Simulation summary

We ran rev-vdW-DF2 on the band of the Si-O stretch of O bonded to Hf and Si (mixed with the bend of OH bonded to Hf and Si; one mode per cell) at the reacting site after the step O-HfCl2(OH)* + H2O → O-HfCl(OH)2* + HCl (earlier: HfCl4 binds at O-H and loses Cl as HCl, then H2O replaces the grafted group's Cl with OH, releasing HCl) on OH-terminated α-cristobalite SiO2(101) with 4.9 single Si-OH groups per nm² (1.6 nm² cell) (remark: the product may have lower forms) and found that its average length of the bonds undergoing the stretching vibration is 1.628 Å.

When the P63mc phase of ZnO incorporating 2.6×10²¹ Mo atoms per cm³ in place of 6.25% of its Zn atoms (periodic array of neutral dopants, at the undoped r2SCAN lattice, site symmetry m, no spin-orbit coupling) is calculated with DFT (r2SCAN) (remark: not checked against measurements), the theoretical host bandgap before doping is 1.232 eV.

We ran r2SCAN+rVV10 on the reaction OMe* → O* + CH3* (ligand's decomposition on a metal; following MeOH → OMe* + H) on clean (111) surface of Pt (1.07 nm² cell) (remark: its electronic state is in doubt) and found that its d(O–C) at the TS (bond cleaved) is 1.87 Å and its lower bound on the imaginary mode frequency at the first-order saddle point is 611 cm-1.

We ran rev-vdW-DF2 on the reaction Al(hfac)I* → AlI* + hfac* on Al/Cu-terminated η2-CuAl(001) (axes b < c < a) (hfac: hexafluoroacetylacetonate) (remark: this method missed its lab check; the barrier may be too low, as DFT didn't follow the whole path) and found that its barrier height from the adsorbed reactant to the transition state is 1.64 eV.

We ran r2SCAN+rVV10 on a bilayer of H-WSTe (S-W-Te from the bottom) in AbA CbC stacking (sites lettered from the bottom, anions in capitals) (remark: rough, as the gap is nearly or fully closed) and found that its interlayer spacing d (between the facing atomic planes) is 3.444 Å, its rigid-layer shear (C) mode frequency is 9.6 cm-1 and its layer-breathing mode (LBM) frequency for rigid layers is 23.3 cm-1.

We ran RPBE on rescaled rev-vdW-DF2 geometries on a single Nb-for-Si substitution 2.8 Å deep in the Si/Ti-terminated C54-TiSi2(131) slab (axes a < b < c) (remark: the same calculation in rev-vdW-DF2 missed its lab check on pure metals) and found that its formation energy of substitutional Nb on the Si site (referenced to the elemental solids) is 1.06 eV and its ΔE_seg (this site minus the equivalent site at 4.6 Å depth) is -0.36 eV.

When H on O's site in α-Ga2O3 (space group R-3c) (charge +1) is calculated with r2SCAN + T-matrix (remark: not checked against measurements; the defect's scattering is probably a little low; a charged defect's resonance can depend on the cell's size), the lowest frequency of resonant phonon scattering, identified from phase shifts, sharp or broad is 4.0 THz.

When an Al atom (bonded to 1 H at 1.62 Å and 4 O at 1.86 to 1.91 Å; bonded to the added H; 4.3 Å into the amorphous Al2O3 from the interface at the Ga face (0001) of GaN) at interstitial H (charge -1; 5.2 Å into the amorphous Al2O3 from the interface at the Ga face (0001) of GaN) in a stack of GaN(0001)–Al2O3 interface structure is calculated with PBEsol ΔSCF on HSE06 geometries (remark: atoms' shifts narrowly missed their lab check; one small model of the interface; the glass has partly ordered; atoms move off their sites; the frozen core made Al's shifts 12% off in test molecules), the Al 2p binding energy shift relative to the average inside the defect-free amorphous Al2O3 is -1.20 eV, the initial-state contribution to the Al 2p core-level shift relative to the mean line position inside defect-free amorphous Al2O3 is -0.95 eV and the core-hole screening part of the aluminum 2p XPS peak shift from the mean position inside the defect-free amorphous Al2O3 layer is -0.25 eV.

We ran HSE06 ΔSCF on r2SCAN geometries on an O atom (of a hydroxyl; neighbours Ga at 1.88 Å (which has 5 O), Zn at 2.12 Å (4 O); H at 0.970 Å; 0.97 Å from the defect) at interstitial H (charge +1; as a hydroxyl; nearest metals Ga at 2.4 Å, Zn at 2.7 Å, Ga at 2.8 Å, Zn at 2.8 Å and Ga at 3.4 Å) in amorphous gallium-zinc oxide (1:1 Ga:Zn) (remark: a learned potential made the glass; without the cell's charged background, about 0.2 eV higher per unit of positive charge) and found that its ΔBE(O 1s) relative to the O mean in the defect-free film is 1.74 eV.

When the reaction O-H* + O-HfCl3* → (O)2HfCl2* + HCl (later ligand exchange; following O-H* + HfCl4 → O-HfCl3* + HCl; the grafted Hf is bonded to one O and one OH of the surface) on amorphous HfO2 surface bearing 6.7 OH groups per nm² (1.19 nm² cell) is calculated with rev-vdW-DF2//r2SCAN+rVV10 (remark: not checked against measurements; one patch of a glass that a learned potential made), the reaction energy to separated products at the most favourable site found is 0.89 eV.

We ran ωB97X-V on the transition state of the gas-phase ligand exchange WCl6 + Al(N(CH3)2)3 → W(N(CH3)2)Cl5 + Al(N(CH3)2)2Cl (singlet path, step 1 of 2) and found that its Al-Cl internuclear distance for the bond formed in going from reactants to products is 2.54 Å and its Mayer bond order of the Al–Cl bond formed in the reaction is 0.33.

When the protonolysis reaction Ta(OH)3Br2(g) + H2O(g) → Ta(OH)4Br(g) + HBr(g) is calculated with ωB97X-D3(BJ), the TS entropy at 298 K and 1 bar relative to separated reactants (singlet pathway, step 2 of 2) is -152.0 J/(mol K) and the change in zero-point energy from the free reactants to the transition state of step 2 of 2 on the singlet surface is -7.4 kJ/mol.

We ran r2SCAN+rVV10 on a Hf atom (bonded to 4 I, and to Ge of the surface) of intact adsorbed HfI4 on bare Ge(100) in the p(2×2) buckled-dimer reconstruction (coverage 0.78 per nm²) and found that its d_min(Hf–I) is 2.71 Å, its longest Hf–I bond length is 2.86 Å, its distance from adsorbate Hf to the bonded surface Ge atom is 2.65 Å and its height relative to the topmost heavy atom of the surface before adsorption is 2.2 Å.

When a parallel heterobilayer of MgCl2 on SnS2 with AbC AbC stacking (sites lettered from the bottom, anions in capitals, strained to a common lattice) is calculated with DFT-LDA (remark: not checked against measurements), the interlayer spacing d (between the facing atomic planes) is 2.969 Å, the dipole potential step (upper vacuum relative to lower vacuum) is 140.5 mV, the rigid-layer shear (C) mode frequency is 19.4 cm-1 and the layer-breathing mode (LBM) frequency for rigid layers is 37.7 cm-1.

We ran r2SCAN ΔSCF on r2SCAN+rVV10 geometries on a C atom (bonded to H and 2 O) of intact adsorbed HCOOH on bare Cu(100) slab (coverage 0.99 per nm²) and found that its E_B(C 1s) (E_F = 0, calibrated to one experimental line) is 287.67 eV.

We ran rev-vdW-DF2 on r2SCAN+rVV10 geometries on lone hafnium adatom on suspended monolayer 1H-MoSe2 with one Mo vacancy and its entire first Se coordination shell of six atoms also vacant (remark: not checked against measurements; the empty opening is metastable; leaving the opening costs more) and found that its ΔE‡ for passage through the sheet from the most stable site is 0.45 eV.

We ran rev-vdW-DF2 on N migration toward the Al/Ir-terminated (110) face of IrAl from just beneath it (the most weakly bound atom of an adsorbed layer of 5.9 N atoms/nm² (3 per cell), with the others left on the surface, from its most stable site 2.15 to 4.3 Å deep to that up to 2.15 Å deep) (remark: not checked against measurements; the layer reconstructs the surface, and other reconstructions may be lower; a whole plane shifted sideways, so it may depend on the slab's size) and found that its energy barrier for the entire pathway, neglecting zero-point vibrational energy is 0.97 eV, its shift in activation energy due to zero-point vibrations is 0 eV and its preexponential factor A at 300 °C is 5.2e+12 s⁻¹.

We ran r2SCAN+rVV10 on the etch step (*N)2(*NH)SiF + HF(g) + H2O(g) → (*N)(*NH)SiF2 + *NH + H2O(g) (HF breaking the Si-N back bond (to *N), with H2O as the proton's relay) on amorphous Si3N4 with surface concentrations [F] = 4.3 nm⁻² and [NH] = 4.3 nm⁻² (at the Si that starts bonded to F at 1.59, N at 1.69, N at 1.80 and N at 1.84 Å, whose 1.80 Å bond breaks, 1.16 nm² cell) (remark: not checked against measurements; a ligand bridges two atoms, which the equation doesn't show; its edge-sharing tetrahedra may be unusually reactive; one patch of a glass that a learned potential made; one site of one small amorphous model; the surface is metastable, as it has a lower form) and found that its E(separated products) − E(separated reactants) is -0.38 eV.

When SiH2OC(CH3)(CHC(CH3)(O))* → SiH2* + acac* on Ru(10-11) (acac: acetylacetonate) is calculated with rev-vdW-DF2 (remark: the barrier may be too low, as DFT didn't follow the whole path), the E_ZPE(TS) − E_ZPE(IS) is -0.03 eV.

We ran r2SCAN+rVV10 on CO2 adsorbed on bare Pd(111) (coverage 0.95 per nm², intact) and found that its Bader net charge on the adsorbed molecule or its fragments is -0.04 e and its work function change upon adsorption is -0.14 eV.

We ran rev-vdW-DF2 on SiH4* → SiH3* + H* on Ru/Si-terminated RuSi(110) (CsCl-type) with 8.2 Cl per nm² already adsorbed (0.97 nm² cell) (remark: this method missed its lab check on clean surfaces' barriers; the layer has a lower arrangement that the search missed; the surface itself rearranges; the layer rearranges into a higher form than its reference, and a lower one may exist; the search may have missed a lower arrangement of the layer; any barrier to entering the layer is left out) and found that its TS energy vs. gas-phase reactant is -0.33 eV.

We ran RPBE//rev-vdW-DF2 on the reaction CoCp2* → Co(Cp)* + (Cp)* on Co/Si-terminated CoSi(100) precovered with 5.1 CH3 per nm² (1.56 nm² cell) (remark: a lower path may have been missed; DFT didn't follow the whole path; the reactant is unbound in this method, so this means little) and found that its barrier height from the adsorbed reactant to the transition state is 2.32 eV.

We ran G0W0@ωB97X-D3(BJ)//ωB97X-D3(BJ) on gaseous BBr3(NCMe) (name: (acetonitrile)tribromoboron) and found that its E_B of occupied level 1 (numbered from the HOMO, degenerate levels grouped) is 9.3 eV, its E_B of occupied level 2 (numbered from the HOMO, degenerate levels grouped) is 9.7 eV, its E_B of occupied level 3 (numbered from the HOMO, degenerate levels grouped) is 10.3 eV, its E_B of occupied level 4 (numbered from the HOMO, degenerate levels grouped) is 10.4 eV, its E_B of occupied level 5 (numbered from the HOMO, degenerate levels grouped) is 12.4 eV and its E_B of occupied level 6 (numbered from the HOMO, degenerate levels grouped) is 14.5 eV.

We ran HSE06 on r2SCAN+rVV10 geometries on the antipolar Pbca polymorph of HfO2 co-substituted with aluminum (3.12% of metal sites) and yttrium (3.12% of metal sites) and compensated by oxygen vacancies (1.56% of oxygen sites) (stress-free, one quasi-random Hf30AlYO63 cell) (remark: not checked against measurements) and found that its relative energy (polar Pca2_1 phase = 0) is -9.5 meV per formula unit.